First-principles data

•Si≡SiO2 dangling-bond center close to the interface between SiO₂ and (110)-oriented Si₀.₇₅Ge₀.₂₅ biaxially strained to Si, 1.4 Å into the amorphous SiO2 from interface 1, total charge 0, reaction: Si• + H2 → Si-H + H
functional: HISS
remark: one path at one site in one model; the released atom ends up bonded, not free; the same calculation in HSE06 missed its lab check
ETS − EIS: 0.83 eV
Ea,rev: 0.81 eV
energy of reaction (final minus initial state): 0.02 eV

B2 PdBe [Pm3̄m], crystal structure from r2SCAN
functional: HSE06 + Boltzmann transport with a constant mean free path
remark: the same calculation in r2SCAN missed its lab check; the lattice has imaginary phonons at 295 K in one or more functionals; the mean Hall coefficient's sign depends on the scattering that is assumed
low-field Hall coefficient R0 at T = 295 K: -1.04 ×10⁻¹⁰ m³/C

gas-phase reaction ZnH(NH2) → Zn + NH3
functional: transition-state theory on r2SCAN-D4//PBE0-D3(BJ)
remark: not checked against measurements
log10 k_uni (s⁻¹) in the high-pressure limit at 200 °C: -14.9
log10 k_uni (s⁻¹) in the high-pressure limit at 300 °C: -9.9
log10 k_uni (s⁻¹) in the high-pressure limit at 400 °C: -6.4

amorphous InGaZnO₄ with a low mass density of 4.75 g cm⁻³, O atom (bonded to 2 In and 1 Zn; 3.38 Å from the defect) at an O vacancy holding two H (charge +2; as one H on metal and a hydroxyl; the missing O was bonded to 2 In and 1 Ga; nearest metals Ga at 1.7 Å, In at 2.0 Å, In at 2.4 Å, Ga at 3.3 Å and Zn at 3.8 Å)
functional: r2SCAN meta-GGA
remark: not checked against measurements; a learned potential made the glass; without the cell's charged background, about 0.2 eV higher per unit of positive charge; with the core hole its sign may differ
O 1s binding energy shift without final-state effects, relative to the O average in the defect-free film: -0.42 eV
initial-state O 1s core-level shift (CLS) from the same atom's binding energy in the pristine structure: 0.07 eV

the gas-phase dissociative ionization e⁻ + AlBr2I → AlBr2⁺ + I + 2 e⁻
functional: ωB97M-V//ωB97X-D3(BJ)
remark: not checked against measurements
thermochemical threshold Eth(0 K): 10.85 eV

clean ruthenium (0001) surface, reaction RuO4 → RuO3* + O* at a full inhibitor layer of pivalic acid (bound by tBuCOOH → C5H9O2* + ½ H2; 3.8 per nm²), surface cell area 1.57 nm², p = 10 Pa
functional: transition-state theory on rev-vdW-DF2//r2SCAN+rVV10
remark: not checked against measurements; from a constrained structure, not a true saddle; its electronic state is in doubt; the inhibitors move aside, over an unknown barrier; with estimated vibrations
base-10 logarithm of the per-site net rate in s⁻¹ at 150 °C, assuming no competing reactions: 4.3
base-10 logarithm of the per-site net rate in s⁻¹ at 250 °C, assuming no competing reactions: 4.3
base-10 logarithm of the per-site net rate in s⁻¹ at 350 °C, assuming no competing reactions: 4.2

gas-phase reaction Al(NEtMe)3 + H2O → Al(NEtMe)2(OH) + HNEtMe
functional: transition-state theory on PBE0-D3(BJ)
remark: not checked against measurements; the saddle lies below the separated products; the reactants first form a complex; the barrier from the reactants' complex may be much higher; at the collision or kT/h limit
log10 of the pseudo-first-order rate constant in s⁻¹ at 100 Pa of co-reactant and 200 °C: 7.0

CoCl2(10-14), reaction Co* + 2 Cl* + THF(g) → Co vacancy + CoCl2(THF)(g) at a top Co atom (originally bonded to 5 Cl), 1.49 nm² cell
functional: RPBE//r2SCAN+rVV10
remark: not checked against measurements
net reaction energy per atom removed: 0.34 eV

rutile germanium dioxide [P4₂/mnm], P substitutional on Ge
functional: DD-RSH-CAM
P–O nearest-neighbour bond length for charge +1: 1.71 Å
displacement of P from the lattice site in charge state +1: 0.00 Å

gas-phase dissociative electron attachment e⁻ + SnMe3(GeH3) → SnMe3⁻ + GeH3
functional: PBE0-D3(BJ)//ωB97X-D3(BJ)
remark: not checked against measurements
thermochemical threshold Eth(0 K): 1.29 eV

β-Si3N4(0001) with 6.0 NH2 and 6.0 NH per nm², Hf atom (in H6HfN3; bonded to 3 N, and to 2 N of the surface) of the adsorbed product of the step N-Hf(NH2)2(NEtMe)* + NH3 → N-Hf(NH2)3* + HNEtMe (earlier: Hf(NEtMe)4 binds at N-H and loses NEtMe as HNEtMe, then NH3 replaces the grafted group's NEtMe with NH2, releasing HNEtMe (twice)), coverage 0.67 per nm²
functional: HSE06 ΔSCF on r2SCAN+rVV10 geometries
remark: its lab check passed, but had no case like this; its calibration, in a metal, may not carry over; the product may have lower forms; less sure for a transition metal in a compound
Hf 4f7/2 binding energy (referenced to the vacuum level of the adsorbate-free surface, calibrated to one measured line): 19.42 eV

nickel disilicide, type A step (close-packed edge, {100}-type riser) between (111) terraces, C1 (fluorite) structure, non-reconstructed stepped (335) surface, whole Si-Ni-Si sandwich outermost, one-layer steps between 12.1 Å terraces, energetically second most favourable edge in PBEsol halfway between the chemical potential limits, edge coordination down to 5 at Si, surplus of 1 Si per step period over crystal and terraces
functional: r2SCAN+rVV10 on rescaled PBEsol geometries
remark: rough, as it depends on the slab's thickness; such dipoles came out smaller than the few measured ones
step dipole per period along the edge (positive values lower the work function): -0.108 D